Ni₂(PO₄)F (space group Cc); r2SCAN; ρ_calc 4.54 g/cc; formation energy ΔEcp relative to the most competing phases 15 meV/atom; cohesion energy 5.08 eV atom⁻¹